First-principles data

* hexagonal B₂PSeTi₄ in P6̄m2, hexagonal: GGA-PBEsol bulk resistivity at room temperature 32 μΩ·cm
* rhombohedral AuZn in R3̄m, rhombohedral, superlattice period 4 + 4: GGA-PBEsol bulk resistivity at room temperature 8 μΩ·cm [experiment: AuZn (Pm-3m): resistivity 7.9 μΩ cm (298 K)]
* Cr3Si-type PtTa₃: r²SCAN (remark: doubtful) bulk resistivity at room temperature 167 μΩ·cm
* orthorhombic HfS₄Sc₂ in Cmmm, orthorhombic: GGA-PBEsol bulk resistivity at room temperature 38 μΩ·cm
* trigonal La₃S₂Se in P3̄m1, trigonal, with the lattice vectors of Y₃SeS₂: GGA-PBEsol bulk resistivity at room temperature 12 μΩ·cm
* tetragonal In₂TaTi₃ in P4/mmm, tetragonal: GGA-PBEsol bulk resistivity at room temperature 34 μΩ·cm
* LaNi2As2 in P-3m1, on the lattice of SrNi2As2: r²SCAN bulk resistivity at room temperature 24 μΩ·cm
* tetragonal NbSi₈W₃ in P4/mmm, tetragonal: GGA-PBEsol bulk resistivity at room temperature 19 μΩ·cm